Computed values

[DFT-r2SCAN] diamond cubic silicon [Fd-3m], Cu substitutional, net magnetization 1 μB (q = 0), 0 μB (q = -1) (remark: the spin is unsure): total mass-weighted distortion ΔQ (0/-1) = 3.21 amu^½ Å, peak atomic displacement for the 0/-1 charge-state pair = 0.19 Å
[r2SCAN+rVV10] a shorted capacitor of polar (Pca21) ZrO2 (001) between NiAl(110) electrodes, 8 cation planes thick, CsCl-type NiAl strained to fit the film, abrupt single-domain model, polarization counted from cubic fluorite, at the interface that the polarization points away from (remark: not checked against measurements; the electrode is strained by up to 7.8%; an electrode reconstructed): interplanar distance from the film's interfacial cation layer to the nearest electrode plane = 3.51 Å, out-of-plane buckling of the electrode's atomic layer adjacent to the film = 1.50 Å, net Bader charge on the half of the electrode adjacent to the interface = 5.62 e/nm², average net charge on the film's outermost oxygen atoms from Bader analysis = -1.47 e, maximum protrusion of film oxygen beyond the film's outermost cations = 1.37 Å
[r2SCAN with semicore states] amorphous InGaZnO4, O atom (bonded to 2 In and 2 Zn at 1.91 to 2.28 Å), defect-free, quenched sample 6 (remark: such values missed their lab check; a learned potential made the glass): ¹⁷O quadrupolar coupling constant C_Q = -2.74 MHz
[r2SCAN+rVV10] MeNH2 adsorbed on β-Si3N4(0001) with 6.0 NH2 and 6.0 NH per nm², molecular adsorption, coverage 0.67 nm⁻²: distortion energy of the surface on adsorption = 0.01 eV, E_def(adsorbate) = 0.01 eV, interaction term of the adsorption energy, with adsorbate and surface in their deformed geometries = -0.37 eV, nonlocal dispersion component of E_ads = -0.16 eV
[harmonic transition-state theory on optB88-vdW//rev-vdW-DF2] surface reaction OOH_ads → OH_ads + O_ads on single-crystal Ir(111) (remark: the same calculation in rev-vdW-DF2 missed its lab check on barriers; no saddle was found on the path): log10(k_rev/s⁻¹) at 300 °C, per site at unit coverages = -7.8
[r2SCAN+rVV10] Zn/Hf co-substituted wurtzite GaN with cation-site fractions of 16.7% Zn and 16.7% Hf, zero stress, single Ga32Zn8Hf8N48 SQS, monodomain state (remark: not checked against measurements): C11 = 298 GPa, C12 = 138 GPa, C13 = 117 GPa, C33 = 274 GPa, C44 = 78 GPa
[DFT-PBEsol] structurally amorphous Ru65Al35, melted and then quenched (remark: a learned potential made the glass): D(EF) = 0.84 states/(eV atom)
[rev-vdW-DF2] HCO/Ru(0001) adsorption system (remark: some starts fell apart, so it may be short-lived): shortest C-Ru distance (adsorbate C, surface Ru) = 2.01 Å, shortest O-Ru distance (adsorbate O, surface Ru) = 2.13 Å, C–H bond length in the adsorbate = 1.10 Å, C–O bond length in the adsorbate = 1.33 Å
[PBEsol ΔSCF on HSE06 geometries] pseudomorphic Al0.5Ga0.5N on GaN(0001), Ga atom (bonded to 4 N at 1.95 to 1.97 Å; 1.0 Å into the GaN from the interface at the Ga face (0001) of GaN) in a stack (remark: atoms' shifts narrowly missed their lab check; one small model of the interface; the alloy is an ordered stand-in): Ga 2p core-level shift with respect to the mean binding energy in the GaN interior = 0.13 eV, initial-state ΔBE(Ga 2p) vs. mean line in the GaN interior = 0.12 eV, screening contribution to the Ga 2p binding energy shift relative to the average in the GaN interior = 0.01 eV
[PBE0-D3(BJ)] gas-phase reaction Ru(thd)2 → Ru(thd) + thd, thd: 2,2,6,6-tetramethyl-3,5-heptanedionato: interatomic distance from ruthenium to the oxygen atom of the leaving ligand in the reactant = 1.976 Å, total Wiberg-Mayer bond order to the leaving ligand = 0.95, sum of Bader atomic charges over the leaving ligand in the reactant = -0.63 e, vertical electronic dissociation energy (unrelaxed fragments) = 534 kJ/mol
[ωB97M-V//r2SCAN+rVV10] amorphous Ta2O5 film surface with an areal OH density of 4.7/nm², HfCl4 adsorbed on a full inhibitor layer of butanethiol (bound by BuSH + OH* → C4H9S* + H2O; 3.1 per nm²), 1.27 nm² supercell (remark: not checked against measurements; one patch of a glass that a learned potential made; the slab has a lower form): ΔE_ads for the molecularly adsorbed state (negative = stable) = -1.71 eV
[rev-vdW-DF2] chlorinated α-Al2O3(0001), with 5.1 terminal Cl and 5.1 bridging OH per nm², band of the bend of OH bonded to three Al (the lower in wavenumber of 2 such; 7 modes per cell), cell area 1.4 nm² (remark: not checked against measurements; less sure, as it couples to atoms that were held): out-of-plane IR intensity per cell = 230 km/mol
[harmonic transition-state theory on r2SCAN+rVV10//rev-vdW-DF2] surface decomposition of Al(CH3)Cl2* to Al(CH3)Cl* + Cl* on the Al termination of θ-CuAl2(001) (remark: the same calculation in rev-vdW-DF2 missed its lab check on barriers): log10 of the rate constant of the forward reaction in s⁻¹ at 200 °C = 9.4, log10 of the rate constant of the forward reaction in s⁻¹ at 300 °C = 10.1, log10 of the rate constant of the forward reaction in s⁻¹ at 400 °C = 10.5, log10(k_rev/s⁻¹) at 300 °C, per site at unit coverages = 10.5, log10 of the reaction probability per incident gas molecule at 300 °C = 0.0
[ωB97M-V/SMD//B3LYP-D4] the first transition state in the aqueous cleavage of the Ge-Ge bond of Ge(GeH3)2(OH)-GeH3 (a cluster model of germanium) by HF2⁻, 3 further explicit waters, etchant at 1 mol/L, direct path with no adduct; at this point: Ge-F forms and Ge-Ge breaks: Ge–Ge(leaving group) Wiberg bond index = 0.15, IAO partial charge of the central Ge = 0.90 e, leaving Ge atom charge (IAO) = -0.37 e, Wiberg bond index of the forming Ge–F bond = 0.51
[binary-encounter-Bethe (BEB) theory on Hartree-Fock orbitals with an ωB97M-V threshold] gaseous W(C6H6), name: (benzene)tungsten (remark: not checked against measurements; Hartree-Fock's electronic state may differ from DFT's; a ground state's spin is unsure): σ_ion (total, electron impact, 50 eV) = 19.3 Å², σ_ion (total, electron impact, 70 eV) = 19.7 Å², σ_ion (total, electron impact, 100 eV) = 18.7 Å², σ_ion (total, electron impact, 200 eV) = 14.5 Å², σ_ion (total, electron impact, 500 eV) = 8.41 Å², σ_ion (total, electron impact, 1000 eV) = 5.07 Å²
[ωB97M-V//r2SCAN+rVV10] fluorinated wurtzite ZnO(10-10), with 11.9 F per nm², reaction Zn* + F* + CF3COOH(g) → Zn(CF3COO)* + HF(g) at a top Zn atom (originally bonded to 4 F and 1 O), 1.34 nm² cell (remark: not checked against measurements; the surface is metastable, as it has a lower form): ΔE of ligand uptake = -0.30 eV
[optB88-vdW//rev-vdW-DF2] SiH4* + Cl* → SiH3* + HCl* on the Si-terminated C49-TiSi2(021) surface (lattice parameters a < c < b) (remark: the same calculation in rev-vdW-DF2 missed its lab check; DFT didn't follow the whole path): activation barrier from reactants adsorbed at infinite separation = 1.08 eV
[ωB97M-V/SMD//B3LYP-D4 with no outer waters] aqueous species ZrF(OH)2(H2O)4⁺, spin singlet, pentagonal-bipyramidal coordination: q_IAO(Zr) = 1.77 e, IAO partial charge on coordinated F = -0.58 e, mean IAO fragment charge per aquo ligand = 0.18 e, ⟨q_IAO⟩ of the OH ligands = -0.46 e, IAO partial charge of the most positively charged hydrogen atom = 0.440 e
[PBEsol (partly with r2SCAN force constants) + T-matrix and Boltzmann transport] carbon (C) [Fd-3m], O substitutional, q = -1, 1 unpaired spin, without phonon-carrier scattering (remark: the same calculation in r2SCAN missed its lab check on dopants that give free carriers; leaves out scattering by the defect's spin or reorientation; rough, as its spin state depends on the k-points): critical defect concentration for a 10% drop in κL at room temperature = 1.7e+18 cm⁻³, critical defect concentration for a 50% drop in κL at room temperature = 2.5e+19 cm⁻³
[DFT-r2SCAN] amorphous In-Zn mixed oxide with a molar In-to-Zn ratio of 1:5, O atom (bonded to 4 Zn; 3.00 Å from the defect) at an O vacancy holding one H (charge +1; as H on metal; the missing O was bonded to 1 In and 4 Zn; nearest metals Zn at 1.8 Å, Zn at 2.2 Å, In at 2.2 Å, Zn at 2.6 Å and Zn at 2.7 Å) (remark: such values missed their lab check; a learned potential made the glass): ¹⁷O quadrupolar coupling constant C_Q = 3.26 MHz, asymmetry ηQ of the quadrupole coupling tensor = 0.45
[ωB97X-D3(BJ)] gaseous VF4⁺, singlet, cation of: vanadium tetrafluoride: Hirshfeld charge of the vanadium atom = 1.05 e, q_Hirshfeld per F atom = -0.01 e
[r2SCAN with HSE06 band edges] 4H-SiC [P63mc], Sn on C's site, on the 2b site with 4 Si neighbours at a mean 1.88 Å, in the growth that favours it most, with chemical potentials relative to the elements of 0 eV for Sn and -0.59 eV for C (remark: not converged with the cell's size; the defect may not keep this charge in a larger cell; an unsure finite-size correction; not checked against measurements): formation energy E_f of the defect with charge +4 for a Fermi level at the top of the valence band = 6.26 eV
[DFT-PBEsol] lone molybdenum adatom on a pseudomorphic Co monolayer film on Rh(111) (remark: the adatom is metastable, as it's lower once it enters or rearranges the surface; it's partly embedded in the top layer; the added element's arrangement is assumed): nearest-neighbour distance to Co at the preferred adsorption site = 2.20 Å, vertical distance above the outermost atom of the clean surface, at the minimum-energy site = 0.84 Å, q_Bader at the most stable adsorption site = 0.51 e, adatom local spin magnetic moment, magnitude, by Hirshfeld analysis at the energetically most favorable site = 0.57 μ_B
[r2SCAN+rVV10//rev-vdW-DF2] surface reaction SiH3I_ads → SiH2I_ads + H_ads on Ti5Si3(0001), Si/Ti termination (remark: the same calculation in rev-vdW-DF2 missed its lab check; run without spin, with rev-vdW-DF2's change with spin added; the program warned about an electronic state; an adsorbate has partly split; the barrier may be too low, as DFT didn't follow the whole path; it probably has a faster way to split): barrier height from the adsorbed reactant to the transition state = 0.40 eV
[DFT-r2SCAN] amorphous In-Ga oxide (In:Ga = 1:1), O atom (bonded to 1 In and 2 Ga; 3.45 Å from the defect) at an O vacancy (charge +2; the missing O was bonded to 1 In and 2 Ga; nearest metals Ga at 1.8 Å, In at 2.3 Å, Ga at 2.7 Å, Ga at 2.8 Å and In at 3.2 Å) (remark: not checked against measurements; a learned potential made the glass; includes a lasting rearrangement of the glass; without the cell's charged background, about 0.2 eV higher per unit of positive charge; with the core hole its sign may differ): O 1s BE shift (initial state only) vs. mean O BE of the defect-free film = -0.04 eV, initial-state O 1s core-level shift (CLS) from the same atom's binding energy in the pristine structure = -0.12 eV
[rev-vdW-DF2 on r2SCAN+rVV10 geometries] organosilicate glass (SiCOH) with CH3/Si = 2/3 (Si27C18O45H54 model), reaction Si-CH3 + HBr → Si-Br + CH4 of one molecule with one Si-CH3 bond, single site chosen for a low-energy transition state: bond length 1.85 Å, Si under attack with 3 O and 1 C neighbors, departing C with 3 H and 1 Si neighbors and angles to the bond of 110°, 111° and 112° (remark: not checked against measurements; the glass is a bond-switching model): E(pre-reaction complex) − E(empty glass) − E(free molecule) = -0.31 eV
[r2SCAN+rVV10 on rescaled rev-vdW-DF2 geometries] Si-terminated NbSi2(10-12) with one Nb atom 0.7 Å below the surface replaced by S, sulfur relaxes away from the ideal site (remark: the same calculation in rev-vdW-DF2 missed its lab check on pure metals): formation energy of substitutional S on the Nb site relative to H2S(g) − H2(g) and Nb(s) = 1.11 eV, segregation energy ΔE_seg referenced to a like site 4.1 Å beneath the surface (negative values favour this site) = -3.26 eV
[ωB97M-V without VV10//ωB97X-D3(BJ)] gaseous AuCl(NH3), name: amminechlorogold: dipole moment = 8.94 D
[transition-state theory on ωB97M-V//r2SCAN+rVV10] methylated amorphous SiO2 (a model of SiOCH), with 2.8 Si-CH3 and 1.4 OH per nm², reaction OH* + HCOOH → O2CH* + H2O, 1.45 nm² cell, gas at 10 Pa (remark: r2SCAN+rVV10 missed its lab check on sticking probabilities; one patch of a glass that a learned potential made; the saddle covers only part of the step; the slab may have a lower form): kB T² d ln k/dT for the reaction from the adsorbed state at 250 °C = 0.96 eV, log10 of the surface reaction rate constant relative to the adsorbed state, k in s⁻¹, T = 250 °C = 2.1, log10 of the reverse rate constant in s⁻¹ at 250 °C = 5.3, base-10 logarithm of the reactive sticking coefficient, 250 °C = -8.1
[DFT (LDA)] Si-doped o-HfO2 (Pca2₁) at 12.5% of the cation sites, with the dopants layered in successive adjacent cation planes perpendicular to a, Hf28Si4O64 cell at its equilibrium lattice parameters: mean static dielectric constant at fixed strain = 21.9, static relative permittivity εr along the long axis a at constant strain = 18.4, εb at fixed strain (static) = 23.3, εcc(0) at fixed strain, c being the polar axis = 24.1
[rev-vdW-DF2] otherwise H-saturated Ge(110) surface, band of the umbrella of SiH3 bonded to Ge (one mode per cell) at the reacting site after the step SiH4(g) → SiH3* + H* (at two bonded surface atoms (bare Ge and bare Ge)), cell area 1.4 nm² (remark: not checked against measurements; the product may have lower forms): out-of-plane IR intensity per cell = 98 km/mol
[LAK on r2SCAN geometries] a-In–Ga–Zn–O with cation ratio In:Ga:Zn = 2:3:1, Zn atom (bonded to 4 O; 3.22 Å from the defect) at interstitial H (charge -1; as H on metal; nearest metals Zn at 1.6 Å, Ga at 2.6 Å, Ga at 2.7 Å, Ga at 3.1 Å and Ga at 3.1 Å) (remark: such values missed their lab check; a learned potential made the glass; usually not the lowest form at this charge): QCC C_Q for Zn-67 = -18.2 MHz